Simulation summary

According to DFT-r2SCAN, W at the Mo/β-Si₃N₄ coincidence phase boundary, (110) plane of Mo against (0001) plane of β-Si₃N₄ (area per solute 1.05 nm², supercell with 15:2 surface cells, rotation angle 19.5°, in-plane strains in Si₃N₄ of 3.6% and 1.5%) (remark: not checked against measurements; an idealized interface, with no sites tried inside the Si3N4; the fracture surfaces are metastable; the parted face has a broken bond, near which the guest sits; includes a transfer of charge that parted faces wouldn't have) has a surface segregation energy, substitutional solute in bulk Mo to the Si₃N₄ fracture surface, negative if bound of 0.27 eV.
According to DFT-r2SCAN, Sn at the Mo/TaN coincidence phase boundary, (110) plane of Mo against the Ta-terminated (0001) plane of WC-type TaN (area per solute 1.05 nm², supercell with 15:14 surface cells, rotation angle 0.4°, in-plane strains in TaN of 1.4% and -0.7%) (remark: not checked against measurements; an idealized interface, with no sites tried inside the TaN; the host has moments that may be an artifact) has a free-surface segregation energy of a substitutional solute in molybdenum, segregated to the Mo fracture surface (negative if bound) of -2.44 eV.
At the DFT-r2SCAN level, Sb at the bcc Mo Σ9 (221)[11̄0] symmetric tilt GB (solute coverage of one atom per 0.89 nm²) (remark: not checked against measurements) shows a surface binding energy of the solute relative to a substitutional site in bulk Mo, negative for binding, at the most stable site on either fracture surface of -3.53 eV.
According to DFT-r2SCAN, S at the Mo(110)/Ti(0001) coincidence interface (Γ = 1/1.05 atoms/nm², 15:14 interface supercell, twisted by 0.4°, Ti lattice strained 1.4% and -0.6%) (remark: not checked against measurements; an idealized interface, with no sites tried inside the Ti; the partner has distorted; a lower, rearranged form isn't counted; the host has moments that may be an artifact) has a solute segregation energy from a bulk Mo substitutional site to the Ti fracture surface (negative = favourable) of -5.05 eV.
At the DFT-r2SCAN level, Mn at the Mo/TiN coincidence phase boundary, (110) plane of Mo against the N-terminated (111) plane of TiN (area per solute 0.98 nm², supercell with 14:13 surface cells, rotation angle 0.8°, in-plane strains in TiN of 0.2% and -2.7%) (remark: not checked against measurements; an idealized interface, with no sites tried inside the TiN; the fracture surfaces are metastable) shows a surface segregation energy, substitutional solute in bulk Mo to the TiN fracture surface, negative if bound of -2.22 eV.